DFT results

vdW-DF-C09 gives a (11-20)-oriented rhombohedral AgCuZn2 surface (R-3m) (5.5 Å thin film) (remark: doubtful) a density of states within about 0.2 eV of the Fermi level of 0.325 states/eV per atom.

DFT-PBEsol predicts that orthorhombic SrAuP (Immm) has a density of states within about 0.2 eV of the Fermi level of 0.109 states/eV per atom, a shear modulus (Hill average) of 39.75 GPa, a Young's modulus (Hill average) of 100.7 GPa, a Poisson's ratio (Hill average) of 0.267, a longitudinal speed of sound in a polycrystal of 4.014 km/s and a transverse speed of sound in a polycrystal of 2.262 km/s.

DFT-PBEsol gives a (11-20)-oriented rhombohedral CoPtNiSi3 surface (R3m) (5.6 Å thin film) (remark: doubtful: the cells may differ in a second way, such as a distortion that only some of them made, so their differences needn't come from the stated change) a density of states within about 0.2 eV of the Fermi level of 0.648 states/eV per atom.

r²SCAN+D3(BJ) predicts that a sheet of Hf2SeTe3 (Pm) (3 layers) has a density of states within about 0.2 eV of the Fermi level of 0.106 states/eV per atom.